{"formula": "BeSe", "sg": "F-43m, cubic", "case": "shear displacement of 1/6[11-2] across the (111) slip plane, twinning-type slip in the glide set, adjacent to an intrinsic stacking fault", "xc": "PBEsol on r2SCAN geometries", "remark": "not checked against measurements", "unstable stacking energy measured from the perfect lattice, with relaxation only perpendicular to the slip plane [mJ/m²]": 1070, "generalized stacking fault energy (GSFE) at the end of the slip path, referenced to the perfect crystal, relaxed only normal to the fault plane [mJ/m²]": 21.1}
{"formula": "In", "sg": "I4/mmm", "case": "slip by 1/2[1-1-1] on (110)", "xc": "LDA on r2SCAN geometries", "remark": "not checked against measurements", "unstable stacking-fault energy, relaxed only along the normal [mJ/m²]": 128}